{"compound": "gaseous AlH2(SiH3)", "system": "name: dihydrido(silyl)aluminium", "method": "binary-encounter-Bethe (BEB) theory on Hartree-Fock orbitals with an ωB97M-V threshold", "remark": "this method missed its lab check", "maximum total electron-impact ionization cross section [Å²]": 8.79}
{"compound": "gaseous SnMe3(dmae)", "system": "name: (2-dimethylaminoethoxo)trimethyltin", "method": "binary-encounter-Bethe (BEB) theory on Hartree-Fock orbitals with an ωB97M-V threshold", "remark": "this method missed its lab check", "maximum total electron-impact ionization cross section [Å²]": 26.5}
{"compound": "gaseous WH2F4", "system": "name: tetrafluorodihydridotungsten", "method": "binary-encounter-Bethe (BEB) theory on G0W0 levels//ωB97X-D3(BJ)", "remark": "not checked against measurements", "maximum total electron-impact ionization cross section [Å²]": 9.73, "electron energy E_max at peak ionization cross section [eV]": 107}
{"compound": "gaseous Au(NH3)", "system": "name: amminegold", "method": "binary-encounter-Bethe (BEB) theory on G0W0 levels//ωB97X-D3(BJ)", "remark": "not checked against measurements", "maximum total electron-impact ionization cross section [Å²]": 11.8, "electron energy E_max at peak ionization cross section [eV]": 70}
{"compound": "gaseous CdBr2", "system": "name: cadmium dibromide", "method": "binary-encounter-Bethe (BEB) theory on Hartree-Fock orbitals with an ωB97M-V threshold", "remark": "this method missed its lab check", "maximum total electron-impact ionization cross section [Å²]": 11.9}
{"compound": "gaseous Ga(PH3)", "system": "name: (phosphine)gallium", "method": "binary-encounter-Bethe (BEB) theory on G0W0 levels//ωB97X-D3(BJ)", "remark": "this method missed its lab check", "maximum total electron-impact ionization cross section [Å²]": 9.96}
{"compound": "gaseous Zr(NHtBu)(OMe)3", "system": "name: (tert-butylamido)trimethoxozirconium", "method": "binary-encounter-Bethe (BEB) theory on Hartree-Fock orbitals with an ωB97M-V threshold", "remark": "not checked against measurements", "maximum total electron-impact ionization cross section [Å²]": 29.5, "electron energy E_max at peak ionization cross section [eV]": 82}
{"compound": "gaseous CF3NO", "system": "name: trifluoronitrosomethane", "method": "binary-encounter-Bethe (BEB) theory on G0W0 levels//ωB97X-D3(BJ)", "remark": "this method missed its lab check", "maximum total electron-impact ionization cross section [Å²]": 7.76}
{"compound": "gaseous SiOCl", "system": "name: chlorooxosilicon", "method": "binary-encounter-Bethe (BEB) theory on G0W0 levels//ωB97X-D3(BJ)", "remark": "this method missed its lab check", "maximum total electron-impact ionization cross section [Å²]": 7.81}
{"compound": "gaseous BMe2", "system": "name: dimethylboron", "method": "binary-encounter-Bethe (BEB) theory on Hartree-Fock orbitals with an ωB97M-V threshold", "remark": "this method missed its lab check", "maximum total electron-impact ionization cross section [Å²]": 8.20}
{"compound": "gaseous Mo(EtCp)(CO)2(NO)", "system": "name: dicarbonyl(ethylcyclopentadienyl)(nitrosyl)molybdenum", "method": "binary-encounter-Bethe (BEB) theory on G0W0 levels//ωB97X-D3(BJ)", "remark": "not checked against measurements", "maximum total electron-impact ionization cross section [Å²]": 32.5, "electron energy E_max at peak ionization cross section [eV]": 78}
{"compound": "gaseous Ni(OH)(dmap)", "system": "name: (1-dimethylamino-2-propoxo)(hydroxo)nickel", "method": "binary-encounter-Bethe (BEB) theory on Hartree-Fock orbitals with an ωB97M-V threshold", "remark": "not checked against measurements; its ionization threshold is unsure", "maximum total electron-impact ionization cross section [Å²]": 19.7, "electron energy E_max at peak ionization cross section [eV]": 90}